Simulation summary

Al2Zn3Te6 in R3, gap: HSE06, wavelength: 560, height: 112 | r²SCAN with the gap of HSE06, with independent particles | n_max at 560 nm: 3.01